Simulation summary

According to r²SCAN, ScIn3S6 [P21/m, monoclinic] has a d_NN(In–S) of 2.52 Å and a d_NN(Sc–S) of 2.60 Å.
According to r2SCAN+rVV10, C12H17PS [P1] has a ΔE_f of -0.11 eV atom⁻¹.